Simulation summary

SnSiS2Se2 (space group C2, No. 5)
functional: GGA-PBEsol
K0: 18 GPa

ZrNb3Al2C2 (space group P3m1)
functional: PET-OMAD-S (machine-learned potential)
K0: 149 GPa

In2GaSb3 (space group P3m1, No. 156)
functional: GGA-PBEsol
K0: 45 GPa

NbTiMo4 (space group P3m1)
functional: PET-MAD-S 1.6 (machine-learned potential)
K0: 163 GPa

Sc3OsRuAu (space group I4/mmm, No. 139)
functional: GGA-PBEsol
K0: 150 GPa

NbCo2Ti (space group Fm-3m, No. 225)
functional: GGA-PBEsol
K0: 191 GPa

Sr2PtAuN (space group P4/mmm)
functional: PET-OMat-S (machine-learned potential)
K0: 66 GPa

AgCu2Cl4 (space group I-4, No. 82)
functional: PET-OMat-S (machine-learned potential)
K0: 13 GPa

CaLaRuNi (space group Amm2)
functional: PET-OMat-S (machine-learned potential)
K0: 48 GPa

La2CuO2 (space group I4/mmm, No. 139)
functional: HSE
K0: 58 GPa

In2AlP2Sb (space group Cm)
functional: PET-OMat-S (machine-learned potential)
K0: 55 GPa

SnPbAuI7 (space group P1, No. 1)
functional: GGA-PBEsol
K0: 14 GPa